First-principles data

Q: What does r²SCAN+rVV10 give for the reaction AsH3(g) + Cl* → AsH2* + HCl(g) (exchange with a surface group; the two bonds swap partners) at a surface Si atom on chlorine-covered (110) surface of silicon (1.25 nm² supercell) (remark: includes the strain of a crowded layer; its k-points omit Γ, so the gap may be too wide)?
A: The position of the slab's highest filled level on the vacuum scale prior to the reaction step is -6.43 eV and the E_LUMO − E_vac of the slab before reaction is -4.37 eV.

Task: estimate the r²SCAN+rVV10 result for the etch step (*O)3SiF + CHF3(g) → (*O)2SiF2 + *OCHF2 (CHF3 breaking the Si-O back bond) on a-SiO2 surface with OH coverage of 4.1 nm⁻² (Si site, starting coordination 1 F (1.58 Å) + 3 O (1.60, 1.61, 1.63 Å), rupture of the 1.63 Å bond, lateral cell area 1.45 nm²) (remark: one patch of a glass that a learned potential made; one site of one small amorphous model; the reference surface relaxed to a lower form; the surface is metastable, as it has a lower form).
Answer: vacuum-referenced highest occupied eigenvalue of the slab prior to the step -8.31 eV, vacuum-aligned LUMO level of the starting slab -2.10 eV and outward supercell dipole with surface-bound products minus that of the starting surface 0.00 e Å